Computed values

According to transition-state theory on r2SCAN+rVV10, the reaction O-H* + HfCp(NMe2)3 → O-Hf(C5H5)(NMe2)2* + HNMe2 (HfCp(NMe2)3 = (cyclopentadienyl)tris(dimethylamido)hafnium) at a full inhibitor layer of butylphosphonic acid (bound by BuPO3H2 + OH* → PC4H10O3* + H2O; 3.4 per nm²) on a-SiO2 (4.1 OH/nm²) (supercell area 1.45 nm², p_gas = 10 Pa) (remark: not checked against measurements; from a constrained structure, not a true saddle; one patch of a glass that a learned potential made; the separated products may be too high; the slab has a lower form; the true top may be higher; with estimated vibrations) has a log₁₀ of the net reaction rate per surface site (s⁻¹) at 150 °C, side reactions ignored of -25.9, a log₁₀ of the net reaction rate per surface site (s⁻¹) at 250 °C, side reactions ignored of -21.9 and a log₁₀ of the net reaction rate per surface site (s⁻¹) at 350 °C, side reactions ignored of -19.2.
According to transition-state theory on optB88-vdW//r2SCAN+rVV10, the reaction MoO2Cl2 → MoOCl2* + O* at a full inhibitor layer of pyridine (bound by pyridine → pyridine*; 2.5 per nm²) on Ru (0001), bare (supercell area 1.57 nm², p_gas = 10 Pa) (remark: not checked against measurements; the product can fall back, so it assumes a further step that takes 1 s; with estimated vibrations) has a log₁₀ of the net reaction rate per surface site (s⁻¹) at 250 °C, side reactions ignored of -9.4, a log₁₀ of the net reaction rate per surface site (s⁻¹) at 400 °C, side reactions ignored of -7.5 and a log₁₀ of the net reaction rate per surface site (s⁻¹) at 550 °C, side reactions ignored of -8.2.
According to transition-state theory on r2SCAN+rVV10, the reaction Ru(EtCp)2 → C14H17Ru* + H* (by C-H scission, on the surface's metal atoms; Ru(EtCp)2 = bis(ethylcyclopentadienyl)ruthenium) at a full inhibitor layer of trimethoxy(propyl)silane (bound by Si(nPr)(OMe)3 → SiC5H13O2* + CH3O*; 1.7 per nm²) on clean TiN(100) (supercell area 1.78 nm², p_gas = 10 Pa) (remark: not checked against measurements; assumes that the H is carried off; from a constrained structure, not a true saddle; its electronic state is in doubt; other bonds change too; with estimated vibrations) has a log₁₀ of the net reaction rate per surface site (s⁻¹) at 150 °C, side reactions ignored of -17.1, a log₁₀ of the net reaction rate per surface site (s⁻¹) at 250 °C, side reactions ignored of -14.1 and a log₁₀ of the net reaction rate per surface site (s⁻¹) at 350 °C, side reactions ignored of -12.0.
At the transition-state theory on optB88-vdW//r2SCAN+rVV10 level, the reaction N-H* + HfCl4 → N-HfCl3* + HCl at a full inhibitor layer of acetylacetone (enol) (bound by Hacac + NH2* → C5H7O2* + NH3; 3.4 per nm²), less one molecule per cell, on amorphous Si3N4 with 4.3 NH2 and 4.3 NH per nm² (1.16 nm² cell, gas at 10 Pa) (remark: not checked against measurements; from a constrained structure, not a true saddle; its edge-sharing tetrahedra may be unusually reactive; one patch of a glass that a learned potential made; the separated products may be too high; the slab has a lower form; with estimated vibrations) shows a log₁₀ of the net reaction rate per surface site (s⁻¹) at 150 °C, side reactions ignored of -8.3, a log₁₀ of the net reaction rate per surface site (s⁻¹) at 250 °C, side reactions ignored of -3.7 and a log₁₀ of the net reaction rate per surface site (s⁻¹) at 350 °C, side reactions ignored of -2.5.
According to transition-state theory on rev-vdW-DF2//r2SCAN+rVV10, the reaction MoO2Cl2 → MoO2Cl* + Cl* at a full inhibitor layer of butanethiol (bound by BuSH + OH* → C4H9S* + H2O; 3.3 per nm²), less one molecule per cell, on a-HfO2 (6.7 OH/nm²) (supercell area 1.19 nm², p_gas = 10 Pa) (remark: not checked against measurements; from a constrained structure, not a true saddle; in the adsorbed product the ligand only bridges to the surface; one patch of a glass that a learned potential made; the product can fall back, so it assumes a further step that takes 1 s; with estimated vibrations) has a log₁₀ of the net reaction rate per surface site (s⁻¹) at 250 °C, side reactions ignored of -4.2, a log₁₀ of the net reaction rate per surface site (s⁻¹) at 400 °C, side reactions ignored of -6.3 and a log₁₀ of the net reaction rate per surface site (s⁻¹) at 550 °C, side reactions ignored of -7.7.
At the transition-state theory on rev-vdW-DF2//r2SCAN+rVV10 level, the reaction O-H* + BuCN → O-(BuCN·H)* (BuCN = pentanenitrile) on a-Al2O3 (7.2 OH/nm²) (supercell area 1.11 nm², p_gas = 10 Pa) (remark: this method missed its lab check on sticking probabilities; a higher saddle may lie on the way; one patch of a glass that a learned potential made; the product can fall back, so it assumes a further step that takes 1 s; the slab has a lower form) shows a log₁₀ of the net reaction rate per surface site (s⁻¹) at 150 °C, side reactions ignored of -8.1, a log₁₀ of the net reaction rate per surface site (s⁻¹) at 250 °C, side reactions ignored of -9.3, a log₁₀ of the net reaction rate per surface site (s⁻¹) at 350 °C, side reactions ignored of -10.2 and a log₁₀ of the net reaction rate per surface site (s⁻¹) at 450 °C, side reactions ignored of -10.8.
According to transition-state theory on rev-vdW-DF2//r2SCAN+rVV10, the reaction Mo(CO)6 → Mo(CO)5* + CO* at a full inhibitor layer of 3-hexyne (bound by hexyne → C6H9* + ½ H2; 3.4 per nm²) on bare W(110) (1.48 nm² cell, gas at 10 Pa) (remark: not checked against measurements; a structure isn't fully relaxed; from a constrained structure, not a true saddle; other bonds change too; the product can fall back, so it assumes a further step that takes 1 s; with estimated vibrations) has a log₁₀ of the net reaction rate per surface site (s⁻¹) at 150 °C, side reactions ignored of -27.1, a log₁₀ of the net reaction rate per surface site (s⁻¹) at 250 °C, side reactions ignored of -22.8 and a log₁₀ of the net reaction rate per surface site (s⁻¹) at 350 °C, side reactions ignored of -21.5.